r2SCAN molecular dynamics predicts that the recoil ejection of Ga from the surface of adsorbate-free In₀.₅Ga₀.₅As(110) (Ga held by 3 Ga-As bonds to the surface, 0.84 Å below the outermost atom, knocked at 50° to the outward normal with a random open azimuth, 11.49 eV recoil, single trajectory, 1.46 nm² slab cell, 0 K) has a local moment μ_Ga (within atomic spheres, t = 14.27 fs) of 0.00 μ_B, a local moment μ_Ga (within atomic spheres, t = 29.9 fs) of 0.14 μ_B, a local moment μ_Ga (within atomic spheres, t = 44.45 fs) of 0.02 μ_B, a local moment μ_Ga (within atomic spheres, t = 61.23 fs) of 0.00 μ_B, a local moment μ_Ga (within atomic spheres, t = 80.24 fs) of 0.00 μ_B and a local moment μ_Ga (within atomic spheres, t = 97.58 fs) of 0.00 μ_B.